DFT results

* Cs<sub>2</sub>MgI<sub>4</sub> (#139): TASK calculated band-gap energy 4.8 eV
* Cu<sub>2</sub>SiS<sub>3</sub> (#36), Cd at the Cu position, sublattice concentration 1/12: DFT-PBEsol net magnetic moment of the simulation cell (spin only) 0.920 Bohr magnetons, maximum site-projected spin moment 0.158 Bohr magnetons